Computed values

Q: What does r2SCAN+rVV10 shifted to the HSE06 gap give for BaInBrCl2 (P2_1/m)?
A: The refractive index at long wavelengths is 1.95, the electronic permittivity is 3.81, the refractive index at 589 nm is 2.03, the birefringence at long wavelengths is 0.030, the birefringence at 589 nm is 0.040 and the Abbe number is 17.

Q: What does DFT-r2SCAN give for Hf4AlC2Te (P-6m2)?
A: The calculated band gap is 0.00 eV.

Q: What does r2SCAN+rVV10 give for C14H20FNOS (P2_1)?
A: The electrons per atom (filled shells, N 2p) is 3.4, the band centre from the valence band top (filled shells, N 2p) is -3.73 eV, the electrons per atom (filled shells, S 3p) is 2.6, the band centre from the valence band top (filled shells, S 3p) is -4.58 eV, the electrons per atom (filled shells, F 2p) is 5.2 and the band centre from the valence band top (filled shells, F 2p) is -6.08 eV.

Q: What does DFT-r2SCAN give for sodium plutonium oxide (Na2Pu2O7) (C2/m)?
A: The energy above hull is 0.0 meV/atom, the cohesive energy is 5.19 eV/atom, the density is 6.86 g/cm³ and the formation energy with spin-orbit coupling is -2.667 eV/atom.

Q: What does DFT-HSE06 give for Hf2ON2 (P2_1/m)?
A: The calculated band gap is 2.28 eV.

Q: What does r2SCAN+rVV10 give for strontium mercury aluminum bromide (SrHgAl2Br8) (R-3)?
A: The electron mass (in the ab plane) is 0.47 m_e and the electron mass (along c) is 1.2 m_e.

Q: What does r2SCAN+U+rVV10 give for RbCo2ScBr8 (C2/m)?
A: The electron effective mass is 13.00 m_e.

Q: What does DFT-r2SCAN give for V6WMo5 (Immm)?
A: The states at the Fermi level is 0.66 per eV per atom.